* B1 YN (001), 17.2 Å thick layer: HSE06@PBE calculated band gap 1.3 eV [lab value: bulk YN (Fm-3m): band gap = 1.5 eV]
* alpha-cristobalite GeO₂, neutral F interstitial (Fᵢ), 24 atoms per supercell: HSE06@PBE calculated gap between filled and empty levels 2.650 eV, net spin moment of the cell 1 μB, largest spin moment on one atom 0.374 μB